* Al3PAs2 (Cm): DFT (r2SCAN) lattice parameter along the a axis 17.28 angstrom, b-axis lattice constant 3.964 angstrom, unit-cell edge length c 7.931 angstrom
* orthorhombic IrO4Ti (#65), nitrogen dopant on an oxygen site (N_O) (next to 1 Ir and 2 Ti), 1 in every 16 substituted: DFT-PBE lattice parameter along the a axis 6.481 angstrom, b-axis lattice constant 6.527 angstrom, unit-cell edge length c 3.080 angstrom, average bond length at the dopant site (3 nearest neighbors) 1.952 angstrom, relative change in mean atomic volume 0.400 %
* cubic Co3O4 (cobaltosic oxide) (#227), iron dopant on a cobalt site (Fe_Co) (4-fold site), 1 in every 12 substituted: DFT-PBE lattice parameter along the a axis 8.127 angstrom, average bond length at the dopant site (4 nearest neighbors) 1.942 angstrom, relative change in mean atomic volume 0.457 %
* Ga4In2S5Se, cadmium dopant on a gallium site (Cd_Ga) (site 1 of 4) in a sheet, 1 in every 12 substituted: DFT-PBE lattice parameter along the a axis 3.788 angstrom, b-axis lattice constant 19.72 angstrom, geometric thickness (center to center of the outermost atoms) 5.218 angstrom, average bond length at the dopant site (4 nearest neighbors) 2.635 angstrom, ΔA_atom/A_atom 1.834 %
* Cu2WP2Cl2, sheet: DFT (r2SCAN) lattice parameter along the a axis 7.375 angstrom, b-axis lattice constant 8.135 angstrom, geometric thickness (center to center of the outermost atoms) 2.762 angstrom
* α-AuTi: DFT-PBE lattice parameter along the a axis 3.347 angstrom, unit-cell edge length c 6.113 angstrom; vs experiment: a = 3.33 Å (TiCu type (B11), room-temperature phase)
* orthorhombic ordered TiPtGe0.75Si0.25 (#38), hafnium dopant on a titanium site (Hf_Ti) (site 2 of 3), 1 in every 8 substituted: DFT-PBEsol lattice parameter along the a axis 4.190 angstrom, b-axis lattice constant 8.384 angstrom, unit-cell edge length c 11.86 angstrom, average bond length at the dopant site (4 nearest neighbors) 2.605 angstrom, relative change in mean atomic volume 1.337 %
* BiSb3Te6, lead dopant on an antimony site (Pb_Sb) (site 1 of 3) in a sheet, 1 in every 6 substituted: DFT-PBEsol lattice parameter along the a axis 4.263 angstrom, b-axis lattice constant 7.383 angstrom, geometric thickness (center to center of the outermost atoms) 7.485 angstrom, average bond length at the dopant site (6 nearest neighbors) 3.161 angstrom, ΔA_atom/A_atom 0.065 %
* monoclinic C3Nb4Ta2 (#8), hafnium dopant on a tantalum site (Hf_Ta) (site 2 of 2), 1 in every 6 substituted: DFT (LDA) lattice parameter along the a axis 11.22 angstrom, b-axis lattice constant 3.092 angstrom, unit-cell edge length c 7.272 angstrom, average bond length at the dopant site (3 nearest neighbors) 2.224 angstrom, relative change in mean atomic volume 0.745 %
* orthorhombic CdO4SnZn (#51): DFT-PBE lattice parameter along the a axis 6.245 angstrom, b-axis lattice constant 3.292 angstrom, unit-cell edge length c 9.050 angstrom, theoretical density 6.434 g/cm³, mean nearest-neighbour (NN) spacing 2.055 angstrom, mean interatomic distance between tin and its 6 nearest neighbouring atoms 2.129 angstrom
* fcc cobalt metal, aluminum on a lattice site (Al_Co), 1 in every 27 substituted: DFT-PBE lattice parameter along the a axis 3.523 angstrom, average bond length at the dopant site (12 nearest neighbors) 2.533 angstrom, relative change in mean atomic volume 0.686 %
* rhombohedral As2Ga6InSb5 (#160): DFT (r2SCAN) lattice parameter along the a axis 4.291 angstrom, unit-cell edge length c 73.55 angstrom
* rhombohedral ordered Mg0.5Zn0.5SiO3 (#146), indium dopant on a silicon site (In_Si) (site 1 of 2), 1 in every 8 substituted: DFT-PBEsol lattice parameter along the a axis 4.837 angstrom, unit-cell edge length c 13.73 angstrom, average bond length at the dopant site (6 nearest neighbors) 2.091 angstrom, relative change in mean atomic volume 3.947 %
* BiNbSe4, sheet: DFT (LDA) lattice parameter along the a axis 3.678 angstrom, b-axis lattice constant 6.844 angstrom, mean nearest-neighbour (NN) spacing 2.611 angstrom, geometric thickness (center to center of the outermost atoms) 3.203 angstrom, mean interatomic distance between niobium and its 6 nearest neighbouring atoms 2.580 angstrom
* tetragonal CHfN2Ti2 (#139): DFT-PBE lattice parameter along the a axis 3.133 angstrom, unit-cell edge length c 13.04 angstrom
* rhombohedral Al3GePd4 (#146), antimony dopant on a germanium site (Sb_Ge), 1 in every 4 substituted: DFT-PBE lattice parameter along the a axis 7.018 angstrom, unit-cell edge length c 8.572 angstrom, average bond length at the dopant site (13 nearest neighbors) 2.905 angstrom, relative change in mean atomic volume 1.717 %